Within r2SCAN+rVV10 on rev-vdW-DF2 geometries, an ordered monolayer of the thiol C12H26S (R-SH → RS* + ½ H2, R = dodecyl) on Au(111) (clean surface) (4.58 molecules per nm², 1 per cell) (remark: not checked against measurements; without the herringbone reconstruction) is found to have a work function of the surface without the monolayer of 5.25 eV.

An ordered monolayer of the thiol C4H10S (R-SH → RS* + ½ H2, R = butyl) on Mo(110) (clean surface) (3.58 molecules per nm², 1 per cell) was studied in optB88-vdW on rev-vdW-DF2 geometries (remark: not checked against measurements; noisy by about 0.05 eV), where its work function of the surface without the monolayer equals 4.86 eV.

An ordered monolayer of the phosphonic acid C4H11O3P (R-PO(OH)2 → RPO3H* + ½ H2, R = butyl) on W(110) (clean surface) (4.72 molecules per nm², 1 per cell) was studied in optB88-vdW on rev-vdW-DF2 geometries (remark: not checked against measurements; noisy by about 0.05 eV), where its work function of the surface without the monolayer equals 5.07 eV.

An ordered monolayer of the sulfonic acid C4H10O3S (R-SO3H → RSO3* + ½ H2, R = butyl) on Ru(0001) (clean surface) (3.17 molecules per nm², 1 per cell) was studied in optB88-vdW on rev-vdW-DF2 geometries (remark: not checked against measurements; noisy by about 0.05 eV), where its work function of the surface without the monolayer equals 5.32 eV.

An ordered monolayer of the carboxylic acid C19H38O2 (R-COOH → RCOO* + ½ H2, R = octadecyl) on Ir(111) (clean surface) (5.24 molecules per nm², 1 per cell) was studied in BEEF-vdW on rev-vdW-DF2 geometries (remark: not checked against measurements), where its work function of the surface without the monolayer equals 5.72 eV.

Within optB88-vdW on rev-vdW-DF2 geometries, an ordered monolayer of the thiol C11H24S (R-SH → RS* + ½ H2, R = undecyl) on Cu(100) (clean surface) (5.26 molecules per nm², 2 per cell) (remark: not checked against measurements; noisy by about 0.05 eV) is found to have a work function of the surface without the monolayer of 4.83 eV.

Within optB88-vdW on rev-vdW-DF2 geometries, an ordered monolayer of the phosphonic acid C6H7O3P (R-PO(OH)2 → RPO3H* + ½ H2, R = phenyl) on bare TiN(100) (4.48 molecules per nm², 2 per cell) (remark: not checked against measurements; noisy by about 0.05 eV) is found to have a work function of the surface without the monolayer of 3.18 eV.

An ordered monolayer of the phosphonic acid C4H11O3P (R-PO(OH)2 → RPO3H* + ½ H2, R = butyl) on bare Ag(111) (4.63 molecules per nm², 1 per cell) was studied in optB88-vdW on rev-vdW-DF2 geometries (remark: not checked against measurements; noisy by about 0.05 eV), where its work function of the surface without the monolayer equals 4.78 eV.